Computed values

Compound & Space group & Case & Method & Formation energy [eV] \\
\hline
monoclinic Mg$_{2}$YCu$_{9}$ & C2/m, no. 12 & neutral $\mathrm{Cu_{Mg}}$, 36-atom supercell, elemental reference states & PBEsol & 0.9 \\
rhombohedral Zr$_{3}$N$_{2}$ & R3m, no. 160 & neutral $\mathrm{V_{N}}$ (site 2 of 2), in the nitrogen-rich limit, using a cell of 35 atoms & SevenNet-0 (machine-learned potential) & 2.9 \\
Zr2FeSi2 & C2/m & neutral Fe vacancy, 30-atom cell, from the pure elements & r²SCAN+rVV10 & 1.3 \\
monoclinic Ta$_{5}$NbW$_{3}$Ru$_{3}$ & Pm, no. 6 & neutral $\mathrm{V_{W}}$ (site 3 of 3), 24-atom supercell, elemental reference states & r²SCAN+D3(BJ) & 2.8 \\